Calculated properties

With DFT-PBEsol, we obtain for ordered TaGa0.5Al0.5 in Pmmm an E_form of -0.18 eV atom⁻¹. With DFT-PBEsol, we obtain for GeAl2 in P-3m1 (remark: without LO-TO splitting) a highest optical phonon frequency at Γ of 296 1/cm. With DFT-PBEsol, we obtain for Zr5VC4 in P-3m1 a volume per atom of 14.6 Å3/atom. Calculations on zirconium(IV) silicate in P63mc with DFT-PBE yield a theoretical E_gap of 5.31 eV. In the lab, ZrSiO4 (amorphous) shows a band gap of 6.0 eV. Calculations on ordered Sn0.2Si0.8C in P3m1 with HSE06@PBE yield a theoretical minimum direct band gap of 3.511 eV. Calculations on BaCaTi2O6 in Amm2 (+2% biaxial strain in the (001) plane) with DFT-PBE yield a unit-cell parameter a of 8.000 angstrom, a lattice constant b of 5.746 angstrom, a lattice parameter c of 5.647 angstrom, a crystallographic density D_x of 4.723 g/cm3, a ⟨d_NN⟩ of 2.031 angstrom and a d_min(Ba–first shell) of 2.743 angstrom. Calculations on Mg3Zn5O8 in P3m1 with DFT-PBEsol yield an E_form of -1.95 eV atom⁻¹. With DFT-PBEsol, we obtain for Y2TaNbO8 in C2 (-0.75% uniaxial strain along [001]) a m_h* (harmonic average over directions) of 1.828 m_e, a strain energy of 0.542 meV/atom and a uniaxial normal stress (compression negative) of -1.886 GPa.